DFT results

Q: What does DFT-LDA give for a nanosheet of ordered AlTe₀.₅Se₀.₂₅S₀.₂₅ (remark: doubtful: it includes the strain energy of another functional's geometry)?
A: The mixing energy relative to isostructural Al₂TeSe and Al₂TeS sheets is -0.515 meV/atom.